Simulation summary

DFT-HSE06 gives LaAuS₂ [R-3m, no. 166] a me* of 0.67 m_e.
DFT-r2SCAN gives Ge4Sn2SeTe5 [P3m1] (remark: doubtful) a me* of 0.24 m_e.
DFT-HSE06 gives HfSeH₂ [R3m, no. 160] a me* of 0.30 m_e.
r²SCAN+D3(BJ) predicts that CaGa₂Se₄ [P-42m, no. 111] has a me* of 0.21 m_e.
vdW-DF-cx gives Cs4TeSe [P4/mmm] a me* of 0.34 m_e.
DFT-PBEsol gives Cs₂CaCdSb₂ [P-4m2, no. 115] a me* of 0.14 m_e.
HSEsol gives Ag₂TlPO₄ [I-42m, no. 121] a me* of 0.51 m_e.
DFT-PBEsol predicts that SrRuHgH6 [R3m] (remark: doubtful) has a me* of 1.09 m_e.
DFT-r2SCAN gives Mg₂Zn₂S₃Te [R3m, no. 160] a me* of 0.21 m_e.
r²SCAN+rVV10 predicts that Zn₂SnGeO₆ [R3, no. 146] has a me* of 0.24 m_e.
DFT-PBEsol predicts that Mg₅S₂Se₂Te [R3m, no. 160] has a me* of 0.21 m_e.
DFT-PBEsol gives LiScSn₂O₆ [R3, no. 146] a me* of 0.42 m_e.
r²SCAN+D3(BJ) gives H₂AsPZrO₆ [P3, no. 143] a me* of 2.10 m_e.
WC predicts that RbScSbH [P3m1, no. 156] (remark: doubtful) has a me* of 2.45 m_e.
optB88-vdW predicts that Sr6Sb2AsBr3 [C2/m] has a me* of 0.23 m_e.
rVV10 predicts that Tl₃InH₄S₄ [P1, no. 1] has a me* of 0.27 m_e.
DFT-r2SCAN predicts that ordered GeS₀.₂₅Te₀.₇₅ [C2/m, no. 12] (remark: doubtful: the gap is so narrow that the bands may be inverted) has a me* of 0.05 m_e.
DFT (LDA) predicts that CsAcS₂ [P6₃/mmc, no. 194] has a me* of 0.54 m_e.
vdW-DF-cx predicts that MgZnGe₂O₆ [C2/c, no. 15] has a me* of 0.31 m_e.
DFT-PBEsol gives Be3Hg2ZnS6 [P3m1] a me* of 0.18 m_e.
DFT-r2SCAN gives MgZn₄STe₄ [I-4, no. 82] a me* of 0.14 m_e.
AK13 predicts that Be₂Mg₂Se₃S [Cm, no. 8] has a me* of 0.61 m_e.
MS-PBEl gives YScIn₂N₄ [R3m, no. 160] a me* of 0.41 m_e.
DFT-PBEsol predicts that MgZn2Se3 [Imm2] has a me* of 0.12 m_e.
r²SCAN+D3(BJ) predicts that Mg₃CdS₃Se [Cm, no. 8] has a me* of 0.24 m_e.
DFT-HSE06 gives ZrNiGe half-Heusler a me* of 0.49 m_e.
DFT-PBEsol predicts that Zn5SeTe4 [I-4m2] has a me* of 0.08 m_e.
DFT-PBEsol predicts that ordered GaP₀.₂As₀.₈ [I-4m2, no. 119] has a me* of 0.04 m_e.
DFT-HSE06 predicts that Na₂SnCd₂Te₄ [C2/m, no. 12] has a me* of 0.24 m_e.
LDA+U predicts that PdO₂F₂ [P-1, no. 2] has a me* of 1.92 m_e.
mBJ predicts that KCuF₂ [I-42d, no. 122] has a me* of 0.69 m_e.
HISS+SOC gives MgInNO [Pmc2₁, no. 26] a me* of 0.24 m_e.